RPBE ΔSCF on r2SCAN+rVV10 geometries run on bare Co(0001), surface Co atom (bonded to 9 Co, and to O of the adsorbate; 0.1 Å above the adsorbate-free surface's top heavy atom) beside intact adsorbed H2O, coverage 1.19 per nm² (remark: about the mean of a spin-split line) finished: XPS chemical shift of Co 2p3/2 from the substrate component = -0.15 eV
RPBE run on diffusion of the pair of substitutional O and a vacancy on N sites in bulk WC-type TaN (remark: not checked against measurements) finished: diffusion barrier = 3.52 eV
a mean-field microkinetic model on rev-vdW-DF2 (worse than guessing on published processes) run on RhAl growth by thermal ALD (RhH(PF₃)₄ → Al(CH₃CH(CH₂)CH₃)3) on RhAl(110) with Al/Rh termination, doses: 10 Pa for 2 s then 100 Pa for 10 s, with 5 s purges (remark: this model missed its lab check; growth from the precursor alone may be false; saturation is unsure, as dense layers rebuild the surface; the cycles deposit an excess of the co-reactant's metal, with solid C favoured; the co-reactant alone keeps depositing its own metal; not yet steady) finished: net GPC (Al, 400 °C) = 370 atoms/nm²
r2SCAN on HSE06 geometries run on monoclinic ZrO₂, Ti_Zr, charge -1, spin 1/2, about C1 symmetry, nucleus: Zr with 7 O at 2.08 to 2.27 Å, 3.45 Å from the atom with the most spin (remark: hardly checked against measurements for such a metal; the isotropic part is numerically unsure by about 3 MHz; the isotropic part lacks core polarization; in a test radical the isotropic part was over 25% off the all-electron value) finished: ⁹¹Zr isotropic hyperfine coupling constant = -3.20 MHz
ωB97M-V/SMD//B3LYP-D4 run on the aqueous cleavage of the Al-N bond of Al(NH2)2(NH3)-NHAl(NH2)2(NH3) (a cluster model of AlN) by acid hydrolysis with H3O⁺, 3 further explicit waters, etchant at 1 mol/L, hydrolysis (remark: this method missed its lab check; includes the metal's uptake of water; the metal may hold too few waters; forms with a further bridge, which can be much lower, were left out) finished: Gibbs free energy of the reactant complex relative to the separated reactants at 25 °C = -364.6 kJ/mol, relative Gibbs free energy of the Al–N cleavage TS at 25 °C (separated reactants = 0) = -310.9 kJ/mol, product-complex free energy at 25 °C, referenced to the free reactants = -363.4 kJ/mol
HSE06 on r2SCAN+rVV10 geometries run on a free-standing (100) film of 6 cation layers cut from non-polar orthorhombic (Pbcn) Hf0.5Zr0.5O2, indexed on a 4.9 × 5.7 × 5.2 Å cell, Hf and Zr in alternate planes, with 1 HF taken up on each face per 30 Å² cell (remark: not checked against measurements; the bare film is only metastable; sensitive to the arrangement of H) finished: IP − IP_bare (each from the bulk valence band edge and averaged over both faces) = 0.36 eV
r2SCAN+rVV10 run on a free-standing (101) film of 6 cation layers cut from rutile (P42/mnm) GeO2, in-plane lattice relaxed, with areas as cut, bare (remark: not checked against measurements) finished: lesser of the two in-plane principal strains relative to bulk, with tension taken as positive = -1.25 %, higher principal in-plane strain relative to the bulk lattice, positive if tensile = -1.02 %, ΔE_relax for the in-plane lattice, positive when relaxing lowers the energy = 8.1 meV per cation
transition-state theory on RPBE//r2SCAN+rVV10 run on (100)-oriented Si₀.₅Ge₀.₅ with a 2×1 surface whose dimer atoms each carry one H, etch step (*Ge)2(*SiH)Ge• + CCl4(g) → (*Ge)2(*SiH)GeCl + CCl3(g) (the dangling bond taking Cl from CCl4), in-plane cell area of 1.22 nm² (remark: r2SCAN+rVV10 missed its lab check on barriers; one random arrangement of the alloy; semilocal DFT tends to lower or remove radicals' barriers) finished: base-10 logarithm of the reaction rate in s⁻¹ per unoccupied site, starting from the gaseous reactant at 1 Torr and 25 °C = -1.2, base-10 logarithm of the reaction rate in s⁻¹ per unoccupied site, starting from the gaseous reactant at 1 Torr and 250 °C = 0.3, base-10 logarithm of the reaction rate in s⁻¹ per unoccupied site, starting from the gaseous reactant at 1 Torr and 600 °C = 1.3